{"compound": "N replacing O near the interface of an amorphous Al2O3 layer on amorphous InGaZnO4", "system": "at a depth of 2.7 Å in amorphous InGaZnO4 from interface 2, with 1 Ga, 2 In and 1 Zn nearest neighbors", "method": "DFT (r2SCAN)", "remark": "one site in one model; the glass itself may hold the carrier; the defect moves or rebonds away from this site; includes a wider rearrangement of the stack; not converged with the cell's size; an unsure charge correction; the same calculation in HSE06 missed its lab check", "thermodynamic transition level ε(+4/-1) relative to the valence band maximum of amorphous InGaZnO4 [eV]": 1.15}
{"compound": "O vacancy with added N near the amorphous SiO2/amorphous InGaZnO4 interface (model 2)", "system": "within non-crystalline InGaZnO4, 0.5 Å from interface no. 2", "method": "HISS", "remark": "one site in one model; includes a wider rearrangement of the stack; the same calculation in HSE06 missed its lab check", "thermodynamic transition level ε(+4/+2) relative to the valence band maximum of amorphous InGaZnO4 [eV]": 1.40}